{"compound": "La₃Ru₂Ga₃", "space_group": "C2/m, monoclinic", "method": "r²SCAN", "mean atomic volume [Å³/atom]": 23}
{"compound": "YCuP2Se6", "space_group": "P-31c", "method": "r2SCAN+D3(BJ)", "formation energy from the elements [eV atom⁻¹]": -0.6}